Computed values

We ran r²SCAN+rVV10 on the P21/c monoclinic phase of Hf0.5Zr0.5O2 with Y dopants on 6.25% of cation sites and P co-dopants on 6.25% (stress-free, Hf14Zr14Y2P2O64 SQS supercell, one configuration) and found that its average dynamical charge of Y, Born (transverse) is 3.97 e, its average dynamical charge of Hf, Born (transverse) is 5.14 e, its average dynamical charge of Zr, Born (transverse) is 5.22 e, its average dynamical charge of P, Born (transverse) is 4.08 e and its average dynamical charge of O, Born (transverse) is -2.52 e.